Compound	Symmetry	Functional	Result
Ca3BiP	Pnma	r2SCAN+rVV10	mean Ca Bader volume 16.2 Å³; mean Bi Bader volume 64.6 Å³; mean P Bader volume 41.7 Å³
intermetallic Ni5Pt7	No. 47	r2SCAN meta-GGA	mean Ni Bader volume 10.8 Å³; mean Pt Bader volume 15.8 Å³